DFT results

compound & symmetry & case & method & remark & result \\
\hline
the reaction SiH3SiH2* → SiH3* + SiH2* on Si-terminated NbSi2(10-12) & - & - & RPBE//rev-vdW-DF2 & the surface itself rearranges; the barrier may be far too high, as the path may not begin at the reactant's lowest pose & activation energy (E$_{a}$) relative to the adsorbed reactant state 0.87 eV \\
gas-phase dissociative ionization e⁻ + GaH2(OMe) → GaH2⁺ + OCH3 + 2 e⁻ & - & - & ωB97M-V//ωB97X-D3(BJ) & not checked against measurements & E$_{th}$ (thermochemical, 0 K) 10.90 eV \\
the Os adatom on Al-terminated CsCl-type OsAl(111) & - & ideal cut, lowest-energy termination & PBEsol & not checked against measurements; this ideal face wouldn't be stable in equilibrium & ΔE$_{f}$^eff vs. stoichiometric bulk at 300 °C -0.12 eV \\
low-density amorphous InGaZnO$_{4}$ (5.24 g/cm³) & - & In atom (bonded to 5 O at 2.06 to 2.20 Å), defect-free, quenched sample 6 & HSE06 on r2SCAN geometries & such values missed their lab check, which had only other elements; a learned potential made the glass & ¹¹⁵In C_Q -98 MHz \\
low quartz (silica) & - & interstitial oxygen, charge -1, spin 1/2, about C1 symmetry, nucleus: O with 2 Si at 1.60 Å, 2.73 Å from the atom with the most spin & r2SCAN on HSE06 geometries & - & nuclear quadrupole coupling constant of ¹⁷O -5.40 MHz; ∫(ρ↑ − ρ↓) dV over the atom's Voronoi cell 0.012 electrons \\
CH$_{2}$C(O)CHCHC(CC)CC adsorbed on the Ru(10-11) surface & - & - & rev-vdW-DF2 & - & adsorbate net charge from Bader charge analysis -2.09 e; ΔΦ (after minus before adsorption) at one adsorbate per 1.59 nm² -0.34 eV; harmonic ν$_{max}$ of the adsorbate 3050 cm⁻¹ \\
pristine (-111) facet of monoclinic-phase HfO$_{2}$ & - & ordered monolayer of the carboxylic acid C7H6O2 (R-COOH → RCOO* + H*, R = phenyl, H* on a surface anion) & BEEF-vdW on rev-vdW-DF2 geometries & not checked against measurements; a small difference, which magnifies errors & energy change per molecule added on taking the packing density from 2.29 to 4.58 per nm² (negative if energy is released) -1.5 eV \\
Si(100)-(2×1), with one Cl on each dimer atom & - & etch step (*Si)2(*SiCl)SiCl + H2O(g) → (*Si)2SiCl(OH) + *SiHCl (H2O breaking the Si-Si dimer bond), 1.18 nm² cell & transition-state theory on r2SCAN+rVV10 & this method missed its lab check on barriers & log10(r/s⁻¹) for barrier crossing per vacant site from the gas at 1 Torr and 25 °C -16.7; log10(r/s⁻¹) for barrier crossing per vacant site from the gas at 1 Torr and 250 °C -8.6; log10(r/s⁻¹) for barrier crossing per vacant site from the gas at 1 Torr and 600 °C -4.2; base-10 logarithm of the first-order rate constant in s⁻¹ for reaction of the adsorbed reactant at 25 °C -8.9 \\
gaseous Ni(CO)3(OH2) & - & name: aquatricarbonylnickel & B2GP-PLYP-D3(BJ)//ωB97X-D3(BJ) & not checked against measurements & EA_vert 0.01 eV \\
silver & Fm-3m, No. 225 & fluorine interstitial & RPBE & not checked against measurements & ΔE$_{f}$ relative to the most stable F site 0.41 eV \\
amorphous In-Ga-Zn oxide (In:Ga:Zn = 3:1:2) & - & In atom (bonded to 5 O; 3.83 Å from the defect) at an O vacancy (charge +2; the missing O was bonded to 3 In and 1 Zn; nearest metals In at 2.4 Å, In at 2.5 Å, In at 2.6 Å, Zn at 2.8 Å and In at 3.5 Å) & LAK on r2SCAN geometries & such values missed their lab check, which had only other elements; a learned potential made the glass & ¹¹⁵In C_Q -354 MHz \\
B at the Σ9 (221)[1-10] symmetric tilt grain boundary in bcc Mo & - & one solute atom per 0.89 nm² & PBEsol & the same calculation in r2SCAN missed its lab check & solute binding energy at the most stable site relative to an interstitial site in bulk Mo, negative if bound -2.90 eV \\